{"compound": "Sc4PtZn3", "space_group": "Pmmm", "method": "r2SCAN meta-GGA", "V/N [Å³/atom]": 18}